First-principles data

Task: estimate the DFT-r2SCAN result for Sr2MgAg3Ge4 (P-4m2).
Answer: mean Bader basin volume (Sr) 19.6 Å³, mean Bader basin volume (Mg) 6.9 Å³, mean Bader basin volume (Ag) 23.4 Å³ and mean Bader basin volume (Ge) 26.2 Å³

Task: estimate the DFT-r2SCAN result for LiAg3O2 (Ibam).
Answer: mean Bader charge (Li) 0.90 e, mean Bader charge (Ag) 0.45 e and mean Bader charge (O) -1.13 e

Q: What does r2SCAN+rVV10 give for monoclinic caesium hexabromoniobate(V) (C2/c, no. 15)?
A: The electron mass (along b) is 2.7 m_e, the electron mass (at 4° from c) is 3.3 m_e and the electron mass (at 4° from the normal to the bc plane) is 4.4 m_e.

Q: What does DFT-r2SCAN give for Fe3Co (P-1)?
A: The volume is 11 Å³/atom.

Q: What does DFT-r2SCAN give for monoclinic ScZrAu2 (Pm, no. 6)?
A: The states at the Fermi level is 0.64 per eV per atom.

Q: What does DFT-HSE06 give for triclinic Cu2AsO4 (P-1, no. 2)?
A: The theoretical band gap is 1.3 eV.

Task: estimate the DFT-r2SCAN result for SrIr2Ga5 (Immm).
Answer: states at the Fermi level 0.42 per eV per atom

Q: What does r2SCAN+SOC give for tetragonal SrCaF4 (I41/amd, no. 141)?
A: The r2SCAN gap with the coupling is 7.75 eV.